Calculated properties

crystal & space group & system & theory & remark & result \\
\hline
α-cristobalite SiO2(101) surface with 4.9 single silanol groups per nm² & - & band of the antisymmetric N-C stretch of CH3 bonded to N (mixed with the rock of CH3 bonded to N; the lower in wavenumber of 2 such; one mode per cell) at the reacting site before the step O-Hf(C5H5)(NMe2)2* → O-HfH(C5H5)(NMe2)* + MeN=CH2 (earlier: HfCp(NMe2)3 binds at O-H and loses NMe2 as HNMe2), cell area 1.6 nm² & rev-vdW-DF2 & such values missed their lab check in r2SCAN+rVV10 & harmonic vibrational wavenumber ν̃ 1108 1/cm \\
theta-aluminum oxide & C2/m, #12 & H interstitial paired with a substitutional Mg impurity at the Al site, charge 0, C1 symmetry, local vibrational mode: the highest of 2, mainly a stretch of O-H & HSE06 at r2SCAN's lattice & rough, as the stretch pulls hard on its neighbours & ω_harm 3387 1/cm \\
bare Rh(111) & - & band of the umbrella of CH3 bonded to two Rh (mixed with the antisymmetric deformation of CH3 bonded to two Rh; one mode per cell) at the reacting site after the step AlMe3 → AlMe2* + Me*, 1.0 nm² cell & PBEsol & such values missed their lab check in r2SCAN+rVV10; the product may have lower forms & harmonic vibrational wavenumber ν̃ 1278 1/cm \\
o-hafnia & Pca21, #29 & substitutional N impurity at the O site paired with a substitutional La impurity at the Hf site, charge +2, at a 3-fold site of O, C1 symmetry, local vibrational mode: the only one, mainly a stretch of O-N & r2SCAN & its lab check passed, but had no case like this & ω_harm 934 1/cm; harmonic vibrational frequency with the defect's ¹⁴N replaced by ¹⁵N 916 1/cm; harmonic vibrational frequency with ¹⁸O substituted for ¹⁶O at an O site 1.45 Å from the defect N atom 917 1/cm \\
2H-aluminum nitride & - & N self-interstitial paired with a substitutional Y impurity at the Al site, charge +3, C1 symmetry, local vibrational mode: the highest of 2, mainly a stretch of N-N & HSE06 at r2SCAN's lattice & the structure may be metastable in r2SCAN & ω_harm 1602 1/cm \\
2H-molybdenum disulphide & P63/mmc, #194 & substitutional Se impurity at the S site paired with a substitutional N impurity at the S site, 2H polytype, at the measured lattice, charge 0, C1 symmetry, local vibrational mode: the 2nd highest of 4 & r2SCAN & - & ω_harm 564 1/cm; harmonic vibrational frequency with the defect's ¹⁴N replaced by ¹⁵N 547 1/cm \\
(10-10) face of beta-Si3N4 carrying 4.5 NH2 sites and 4.5 NH sites per nm² & - & band of the N-H stretch of hydrogen-bonded NH bonded to two Si (one mode per cell) at the reacting site after the step N-H* + SiMe3(NMe2) → N-SiMe3* + HNMe2, cell area 1.3 nm² & HSE06-D3(BJ) & such values missed their lab check in r2SCAN+rVV10; the product may have lower forms & harmonic vibrational wavenumber ν̃ 3405 1/cm \\
(110) face of zinc-blende ZnS covered with one H2S per outermost zinc atom, with one in three molecules dissociated into SH and H & - & band of the scissor of SH2 bonded to Zn (the higher in wavenumber of 2 such; one mode per cell) at the reacting site after the step S-H* + SiMe3(NMe2) → S-SiMe3* + HNMe2, cell area 1.2 nm² & rev-vdW-DF2 & the product may have lower forms & harmonic vibrational wavenumber ν̃ 1138 1/cm \\
wurtzite gallium(III) nitride & P63mc, #186 & Ga self-interstitial paired with a substitutional P impurity at the N site, charge +3, Cs symmetry, local vibrational mode: the 2nd highest of 3, in a phonon gap & HSE06 at r2SCAN's lattice & its lab check passed, but had no case like this & ω_harm 437 1/cm \\
a-InGaZnO4 surface at a coverage of 6.9 OH/nm² & - & loss peak (mostly the antisymmetric N-C stretch of CH2 bonded to C and N) in the infrared difference spectrum (after less before, reacting groups only, field normal to the surface, 20 cm-1 line width) of the step O-H* + O-SiH2(NEt2)* → (O)2SiH2* + HNEt2 (earlier: SiH2(NEt2)2 binds at O-H and loses NEt2 as HNEt2), cell area 1.2 nm² & r2SCAN+rVV10 & such values missed their lab check in r2SCAN+rVV10; one small patch, and a learned potential made the glass; the product may have lower forms & harmonic vibrational wavenumber ν̃ 1178 1/cm \\
Ir(111), with a quarter layer of O in fcc hollows (2×2) & - & band of the wag of CH2 bonded to two C (2 modes per cell) at the reacting site after the step Ru(EtCp)2 → C14H17Ru* + H* (Ru(EtCp)2 dissociates at a C-H bond of an ethyl's CH3), 1.0 nm² cell & r2SCAN+rVV10 & such values missed their lab check in r2SCAN+rVV10; the product may have lower forms & intensity-weighted band centre (harmonic) 1307 1/cm \\
Si(100)-(2×1), with one H on each dimer atom & - & band of the skeletal bend at CH bonded to two C and Si (mixed with the Si-C stretch of CH bonded to two C and Si; bend of CH bonded to two C; the lower in wavenumber of 2 such; one mode per cell) at the reacting site after the step Si-H* + CoCp2 → Si-C5H5* + CoH(C5H5), 1.2 nm² cell & rev-vdW-DF2 & the product may have lower forms & harmonic vibrational wavenumber ν̃ 672 1/cm \\